DFT results

When MgCrBr₆ (R-3) is calculated with DFT-PBEsol, the shear sound speed (polycrystalline) is 1.968 km/s and the Θ_D (elastic) is 223.3 K.

We ran DFT-r2SCAN on ordered Cd₀.₅Zn₀.₅Te (P3m1) and found that its E_f is -0.54 eV per atom.

We ran HSE03 on Ti₂InN (R-3m) and found that its computed electronic band gap is 0.00 eV. Experimentally, Ti2InN (Cr2AlC type, P63/mmc) has a band gap of 0 eV (a metal, no gap).

We ran r²SCAN+D4 on CsAlS2 (C2/c) and found that its computed electronic band gap is 4.17 eV.

We ran WC on ordered LaCo₂Sb₀.₅As₁.₅ (Amm2) (remark: doubtful: it includes the strain energy of another functional's geometry) and found that its formation energy referenced to the I4/mmm phases of LaCo₂As₂ and LaCo₂Sb₂ is 8.450 meV atom⁻¹.

We ran DFT-PBEsol on orthorhombic cesium lead bromide (+2.4% [100] uniaxial strain) (remark: without LO-TO splitting) and found that its maximum zone-center phonon frequency (no LO-TO splitting) is 145 1/cm.

We ran DFT-r2SCAN on Sr₃STe₂ (P-3m1) and found that its computed lowest direct band-gap energy E_dir is 2.736 eV.

When Ca₃SbBr₃ (Pm-3m) is calculated with DFT-r2SCAN, the electron band mass is 0.42 m_0.

We ran HISS+SOC on Be3ZnSeTe3 (Pm) and found that its volume is 22.4 Å³/atom.

We ran r²SCAN+D4 on RbK₂Cu₃As₂ (R-3m) and found that its directionally averaged hole effective mass (harmonic mean) is 0.771 m_0.

We ran MACE-MPA-0 (machine-learned potential) on gadolinium pyrosilicate (C2/m) and found that its lowest Γ-point phonon frequency excluding acoustic modes (imaginary reported as negative) is 71.39 1/cm.

We ran GW (G0W0 from r²SCAN) on Cs₂AgI (P4/mmm) and found that its computed electronic band gap is 2.24 eV.